With HSE06+D3(BJ), we obtain for the Mo_Si defect near the amorphous SiO$_2$/1L MoS$_2$ interface (4.2 Å into the amorphous SiO2 from interface 2, at a site bonded to 4 O) (remark: one site in one model; this method missed its lab check) a Fermi level at the +1/0 charge-state crossover, relative to the monolayer MoS$_2$ VBM of 0.54 eV, a (+1/0) charge transition level relative to the monolayer MoS$_2$ CBM, measured downward of 1.58 eV, an ε(+1/0) − E$_{VBM}$, a-SiO$_2$ of 3.29 eV and a depth of the (+1/0) defect level below the conduction band edge of amorphous SiO$_2$ of 4.18 eV.
Calculations on an N vacancy with added H near the interface of h-BN on monolayer MoS$_2$ (1.8 Å into the h-BN from interface 1) with TASK (remark: one site in one model; includes a wider rearrangement of the stack; its depth differs with its charge; the same calculation in HSE06 missed its lab check) yield a Fermi level at the +2/0 charge-state crossover, relative to the monolayer MoS$_2$ VBM of 0.87 eV.
Calculations on the S_O defect near the amorphous HfO$_2$/1L MoS$_2$ interface (1.2 Å into the amorphous HfO2 from interface 1, at a site bonded to 3 Hf) with TASK (remark: one site in one model; a metastable level in HSE06; includes a wider rearrangement of the stack; the same calculation in HSE06 missed its lab check) yield a Fermi level at the +2/+1 charge-state crossover, relative to the monolayer MoS$_2$ VBM of 0.82 eV.
With HSE06+D3(BJ), we obtain for an S vacancy with added H near the interface of amorphous Al$_2$O$_3$ on monolayer MoS$_2$ (1.5 Å into the monolayer MoS2 from interface 1) (remark: one site in one model; the passivant doesn't stay bonded at the defect; its depth differs with its charge; this method missed its lab check) a Fermi level at the +1/0 charge-state crossover, relative to the monolayer MoS$_2$ VBM of 0.95 eV.